Simulation summary

monoclinic HfO2 (space group P21/c), N on O's site, on the O site with 4 Hf neighbours at a mean 2.20 Å, net spin 1 μB at charge 0 and 0 μB at charge -1, in a metastable form at charge 0 | HISS (remark: one charge is never the lowest (negative U); such values missed their lab check) | PL band width W(0 K) for electron capture by the 0 state: 0.56 eV